Computed values

Calculations on a Si vacancy with added 2 H near the interface of SiO2 on the polar faces of 4H-SiC (0.7 Å into the 4H-SiC from interface 1, the Si face, (0001), of 4H-SiC against SiO2) with TASK (remark: one site in one model; a metastable level in HSE06; the passivant doesn't stay bonded at the defect; the defect moves or rebonds away from this site; includes a wider rearrangement of the stack; its depth differs with its charge; the same calculation in HSE06 missed its lab check) yield a (+3/+2) charge transition level above the VBM of 4H-SiC of 0.70 eV. Calculations on a vacancy on the Si site near the Al$_{2}$O$_{3}$-on-4H-SiC(0001) interface (0.8 Å into the 4H-SiC from interface 1, the Si face, (0001), of 4H-SiC against Al2O3, at a site bonded to 3 C + 1 O) with TASK (remark: one site in one model; a metastable level in HSE06; the defect moves or rebonds away from this site; includes a wider rearrangement of the stack; a broken-symmetry spin state; the same calculation in HSE06 missed its lab check) yield a (0/-1) charge transition level above the VBM of 4H-SiC of 0.49 eV.